DFT results

crystal  symmetry  system  theory  result
TlGeVCl6  P312, No. 149  neutral hydrogen in an interstitial position, cell size N_atoms = 27  r2SCAN+rVV10  net spin magnetization integrated over the cell 7 μ_B; maximum local spin moment 2.256 μ_B
Rb2Ga2Se3S  P1  -  GGA-PBEsol  enthalpy of formation -1.0 eV atom⁻¹